Calculated properties

Task: estimate the MACE-MPA-0+D3(BJ) (machine-learned potential) result for ordered InP0.2As0.4Sb0.4 (space group Imm2, orthorhombic) (ε_biax = +3% in the (001) plane, all other strains zero).
Answer: strain energy 17.55 meV atom⁻¹ and ⟨σ_∥⟩ (tension positive) 2.908 GPa